Within r2SCAN+D3(BJ), monoclinic Mo₃Nb₂Se₁₀ in Cm is found to have a volume of 20.9 Å³/atom.